[r2SCAN+rVV10] cubic Be3HgTe4 in P-43m, No. 215: conduction-band effective mass = 0.16 m_0
[HSE06] tetragonal La4Ag3Cu (110) surface in P4/mmm, No. 123, 13.1 Å thick film (remark: doubtful): average DOS within approximately ±0.2 eV of the Fermi level = 0.727 states/eV per atom
[r²SCAN] hexagonal SrZn5 in P6/mmm, No. 191, Al-for-Zn substitution (AlZn) (6-fold site), 1/30 substitution: cell parameter a = 5.484 angstrom, c-axis length = 4.206 angstrom, average of the 6 shortest interatomic distances from the doping site = 2.647 angstrom, volume change per atom = 0.293 %
[r2SCAN+D3(BJ)-ATM] monoclinic Ag6Al (001) surface in C2/m, No. 12, 6.3 Å thick film: average DOS within approximately ±0.2 eV of the Fermi level = 0.279 states/eV per atom
[PET-OMAD-S (machine-learned potential)] orthorhombic tristrontium diarsenide in Immm, No. 71 (remark: without LO-TO splitting): highest-frequency Γ mode without LO–TO splitting = 154 cm-1
[PBEsol] tetragonal LaScZn2 in P4/mmm, No. 123: atomic volume = 21.2 Å³/atom
[HSE06] trigonal CaSnTeO6 (11-20) surface in P312, No. 149, 7.9 Å thick film: ionization potential (IP) = 7.98 eV
[r²SCAN] Nb2VCN2 in P3m1, S substituting for C (6-fold site), 1 in 8: average DOS within approximately ±0.4 eV of the Fermi level = 0.405 states/eV per atom
[HISS] tetragonal Nb3Ag2 in I4/mmm, No. 139: average DOS within approximately ±0.2 eV of the Fermi level = 0.509 states/eV per atom
[r²SCAN] Mn4Co4Si3Ge in Pm: density ρ = 6.910 g/cm³, mean nearest-neighbour (NN) spacing = 2.351 angstrom, cell parameter a = 5.812 angstrom, b-axis length = 3.729 angstrom, c-axis length = 6.789 angstrom, conventional unit-cell parameter β = 90.27 °
[LDA] cubic tin(IV) oxide (001) surface in Fd-3m, No. 227, 6.7 Å thick film: calculated smallest direct gap = 1.157 eV; vs measured: bulk SnO2 (rutile, P42/mnm): band gap 3.59 eV (direct forbidden)
[PBEsol0] monoclinic Mg3VO4 in P2/c, No. 13, neutral vanadium on the Mg site (site 2 of 3), 32 atoms per supercell: calculated widest gap in the density of states around E_F = 3.548 eV, calculated E_LUMO − E_HOMO = 3.548 eV, net spin magnetization integrated over the cell = 3 Bohr magnetons, maximum local spin moment = 2.342 Bohr magnetons
[PBEsol] PuCoC2 in Amm2: average DOS within approximately ±0.2 eV of the Fermi level = 1.765 states/eV per atom, average band velocity magnitude at E_F = 0.815 10⁵ m/s, spin polarization ratio near the Fermi energy = 87.34 %, maximum local spin moment = 4.341 Bohr magnetons
[r²SCAN] monoclinic RbK3Cu2As2 in Pm, No. 6, Zn-for-Cu substitution (ZnCu), 1/8 substitution (remark: doubtful): net spin magnetization integrated over the cell = 0.000 Bohr magnetons, maximum local spin moment = 0.000 Bohr magnetons
[r²SCAN] monoclinic Y4Au4Si3Ge in Cm, No. 8: arithmetic mean of the Voigt and Reuss shear moduli = 48.66 GPa, modulus of elasticity (Hill average) = 125.7 GPa, ΔE_mix vs. P63mc YAuSi and P63mc YAuGe = 4.760 meV/atom, Poisson's ratio (Voigt–Reuss–Hill average) = 0.291, polycrystalline longitudinal elastic wave velocity v_l = 4.358 km s⁻¹, polycrystalline shear wave velocity = 2.365 km s⁻¹
[PBEsol] orthorhombic Hf6MnZn5 in Immm, No. 71, neutral Hf on the Zn site (HfZn) (next to 8 Hf), 24 atoms per supercell: mean outward relaxation of the nearest neighbours around the defect = 0.053 angstrom, max. displacement of host atoms = 0.079 angstrom